## rock salt GaN with Zn on 12.5% of the cation sites and compensating vacancies on 4.17% of the N sites, stress-free, one quasi-random Ga42Zn6N46 cell
HSE06 on r2SCAN+rVV10 geometries results
remark: the same calculation in r2SCAN+rVV10 missed its lab check
energy relative to the wurtzite-type (B4) structure: 812.5 meV per formula unit

## substrate-free HfO2 film with a thickness of 6 cation layers, cut parallel to the (001) plane of the polar Pca21 crystal, polar axis c, 1×2 cell, with 2 × (OH⁻ added on the positive face and H⁺ added on the negative face), doped with 1 Ta for Hf and 1 N for O per 52 Å² cell, dopants in the outermost cation layer at the polarization's positive face
r2SCAN+rVV10 results
remark: not checked against measurements; includes a lasting rearrangement of the host; sensitive to the arrangement of H; the k-mesh can miss a band edge
IP of the P+ surface: 6.42 eV
ionization potential (IP) of the negative polar face: 5.90 eV
electron affinity χ of the positively poled surface: 2.25 eV
electron affinity of the negative polar surface: 1.73 eV
calculated bandgap energy (counting any surface states): 4.17 eV

## Pca21-phase ZrO2 doped with 3.12% Al and 3.12% Sc (cation-site basis) and containing 1.56% compensating O vacancies (O-site basis), cell relaxed to zero stress, single Zr30AlScO63 SQS, all units switched together through Pbcm, oxygen penetrating the cation planes
HSE06 on r2SCAN+rVV10 geometries results
remark: not checked against measurements
ΔEsw (switching barrier): 147.4 meV per formula unit

## an extra Mo atom in phosphosilicate glass with one P to eight Si, charge +3, Fermi level at mid-gap, mean over cells' lowest sites
r²SCAN results
remark: not checked against measurements; the glass is a bond-switching model
solution energy referenced to bulk Mo: 6.62 eV
formation energy with μ_Mo set to the energy of an isolated Mo atom: 1.00 eV